First-principles data

| formula | symmetry | theory | result |
|---|---|---|---|
| C5H6NO7V3 | P2_1 | r²SCAN+rVV10 | Neel temperature 22 K |
| RbGdMnTe3 | Cmcm | r2SCAN | Neel temperature 75 K; mean field temperature 169 K; magnon bandwidth 21 meV |
| SrFe2AsP | I4mm | r2SCAN | Neel temperature 290 K; slowest magnon speed 34 km/s |
| Sr6Fe(CN2)2N3 | P2_12_12 | r2SCAN | Neel temperature 3.1 K; mean field temperature 35 K; Curie Weiss temperature 35 K; magnon bandwidth 11 meV |
| Li2CeNiO4 | I-4m2 | r2SCAN | Neel temperature 171 K |
| Ta4Mo3Fe | Pmmm | r2SCAN | Neel temperature 205 K; Curie Weiss temperature 224 K |